Crystal, Space group, Case, Method, Remark, Mean electron effective mass [electron masses]
ordered GeS0.5Se0.5, "Amm2, #38", -, DFT-LDA, -, 0.27
O6 Si2 Sn1, "C222, #21", -, DFT (PBE), -, 0.63
Al1 As1 In2 P2, "P3m1, #156", +1.5% biaxial strain in the (0001) plane, DFT (PBE), -, 0.06
K1 La1 O6 Sn2, "P4/mmm, #123", +1% uniaxial strain along [001], PBE+D3(BJ), -, 0.21
Al1 In1 O4 Sr1, "R3m, #160", -, DFT (PBE), -, 0.31
Ta3VO10, Pm, at 5 GPa, DFT (PBEsol), doubtful, 2.29
Ge1 Hf5 N8, "Pm, #6", -, GLLB-SC, doubtful, 0.45
Al2 O6 Sr1 Zr1, "I-42m, #121", at 5 GPa, DFT (PBEsol), -, 1.20
O2 Sn1 Zn1, "P4mm, #99", on the lattice of CdSnO2, PBE+D3, -, 0.43
As1 Li6 Nb1 O8, "P2, #3", +3% uniaxial strain along [010], vdW-DF-C09, -, 1.30
BaCaTi2O6, P4/mmm, -, LAK, -, 0.65
ordered Mg0.75Hg0.25O, "Cm, #8", -, r2SCAN meta-GGA, -, 0.33
ordered Sc0.875In0.125N, "C2/m, #12", +0.5% biaxial strain in the (010) plane, DFT (PBE), doubtful, 0.28
AuCl, P63mc, -, r2SCAN meta-GGA, -, 0.21
Cr1 Mg1 O4, "I41/amd, #141", -, LAK, -, 1.56
Y3ScO6, R3, +1% biaxial strain in the (10-10) plane, DFT (PBEsol), doubtful, 0.65
YSc3Al2N6, C2, -1% biaxial strain in the (001) plane, DFT (PBEsol), doubtful, 0.29
ordered Na0.5Li0.5S, "P63/mmc, #194", -3% biaxial strain in the (0001) plane, DFT (PBEsol), -, 0.34
Au1 Bi1 F4, "Cmmm, #65", -, DFT (PBEsol), -, 0.64
As1 Na1, "P212121, #19", -, DFT-LDA, -, 0.28
HfZrO4, P21, -, revPBE, -, 1.52
ordered InSe0.75S0.25, "P3m1, #156", P3m1 order with 0% unlike pairs, PBE+D3(BJ), -, 0.08
BAl5As6, Pmm2, -, vdW-DF-C09, -, 0.32
Sr2BiAsO6, I4/m, -4.5% biaxial strain in the (001) plane, DFT (PBE), -, 0.55